First-principles data

Task: estimate the GGA-PBEsol result for SnGeSi₆ (space group P4̄2m) (pressure: 6 GPa).
Answer: change in volume -6.248 %

Q: What does MACE-MPA-0+D3(BJ) (machine-learned potential) give for InGaAl2N4 (space group P-42m)?
A: The formation energy is -0.89 eV per atom.

Task: estimate the r²SCAN result for 6H-ZnS (P63mc starting geometry).
Answer: formation energy -1.00 eV per atom
In experiments on ZnS (sphalerite, F-43m), the formation enthalpy is -205.18 kJ/mol, or -1.0633 eV/atom (298 K).

Task: estimate the SCAN result for a sheet of TlBr.
Answer: lowest optical phonon at the zone centre (negative if imaginary) 24.35 cm⁻¹

Q: What does HSE06@PBE give for SnGeSiS₆ (space group Cc) (-3% biaxial strain parallel to (001), zero out-of-plane strain)?
A: The computed band gap is 2.76 eV.

Q: What does revTPSS give for A15 V₃Si ((111)-plane biaxial strain: +0.5%)?
A: The density of states within about 0.2 eV of the Fermi level is 1.504 states/eV per atom.

Task: estimate the r²SCAN result for a free-standing 2D crystal of GaGe₂SbS₅ (remark: doubtful).
Answer: ionization energy 5.55 eV

Task: estimate the GGA-PBEsol result for Si3C2Sn (space group P3m1) (+2.4% biaxial strain in the (0001) plane).
Answer: density of states within about 0.2 eV of the Fermi level 0.065 states/eV per atom

Task: estimate the GGA-PBEsol result for A15 GaV₃.
Answer: volume 13.2 Å³ per atom

Q: What does PET-OMat-S (machine-learned potential) give for Al₂InP₂As (space group P3m1)?
A: The bulk modulus is 67 GPa.

Task: estimate the r²SCAN result for Cd₃STe₂ (space group I4̄m2) ((100)-plane biaxial strain: -1%).
Answer: volume 31.4 Å³ per atom

Task: estimate the r2SCAN+D3(BJ) result for AlB₃N₃P (space group Pmm2) (remark: doubtful).
Answer: hole mass (harmonic mean over directions) 0.884 m_e

Task: estimate the LDA result for TiVO3 (space group R3c).
Answer: magnetic moment 0.00 μB per atom

Q: What does PET-OMat-S+D3(BJ) (machine-learned potential) give for wurtzite GaN (space group P63mc)?
A: The lowest optical phonon at the zone centre (negative if imaginary) is 143.1 cm⁻¹.

Q: What does LDA give for SnGeS₂ (space group Pmn2₁) (pressure: 2 GPa) (remark: without LO-TO splitting)?
A: The highest zone-center phonon is 305 cm⁻¹.

Task: estimate the r²SCAN result for Al₂PAs (space group R3m) ((0001)-plane biaxial strain: -0.5%).
Answer: volume 21.6 Å³ per atom